| compound | symmetry | system | method | result |
|---|---|---|---|---|
| SbN₉ | R3̄ | at 0.5 GPa | GW (G0W0@HSE06) | onset of strong absorption (10 per μm) 5.868 eV; reflectance at 589 nm 11.47 %; refractive index at 589 nm 2.024; extinction coefficient at 589 nm 0.000; refractive index at 193 nm 3.555; extinction coefficient at 193 nm 0.774 |
| TiCoGe | Pnma | - | SevenNet-l3i5 (machine-learned potential) | volume 13.8 Å³ per atom |
| Hf₂S₃Te | C2/m | uniaxial strain ∥ [010]: -1% | HSE06+D3(BJ) | theoretical band gap 0.32 eV |
| RuPt4Ni3 | I4/mmm | - | r2SCAN | elastic constant C13 173.9 GPa; elastic constant C33 317.7 GPa; elastic constant C44 128.4 GPa; largest spin moment on one atom 1.190 μB; Poisson's ratio (Hill average) 0.307; longitudinal speed of sound in a polycrystal 4.652 km/s |